Simulation summary

compound	symmetry	case	theory	result
InAl2P3 (indium aluminum phosphide)	C2/m	0.5 GPa	HSE06	calculated energy gap 1.19 eV
NpSbS	P4/nmm	-	r2SCAN	formation energy per atom -1.48 eV per atom